Crystal  Symmetry  System  Theory  Result
TaZn2  Fd-3m  -0.5% uniaxial strain along [111]  DFT (PBE)  volume 14.9 Å³/atom
O6PbSrZr2  Pmm2  -  HSE06@PBE  calculated smallest direct gap 4.975 eV
AlCl3  C2/m  +2.4% biaxial strain in the (001) plane  r2SCAN+D3(BJ)-ATM  hole mass (harmonic mean over directions) 1.678 m_e; energy relative to the unstrained cell 7.915 meV/atom; mean in-plane stress, positive in tension 2.271 GPa
ordered W0.25Mo0.75Se1.5Te0.5  P3m1  +2% [1-100] uniaxial strain  DFT-LDA  calculated band gap 0.61 eV
ordered ScIn0.5Ga0.5O3  R3  -  DFT (PBEsol)  volume 11.4 Å³/atom
Ni2Si  Fm-3m  -  GFN1-xTB (tight binding)  lowest optical phonon at the zone centre (negative if imaginary) 131.4 cm⁻¹
C2CrN2W3  Fmm2  -  DFT (PBE)  volume 9.8 Å³/atom
Se4SnZr  I-4  -  GLLB-SC  calculated band gap 1.96 eV